According to r²SCAN, NiRh<sub>6</sub>Ga<sub>5</sub> (space group Immm, No. 71) has a bulk modulus B<sub>0</sub> of 214 GPa.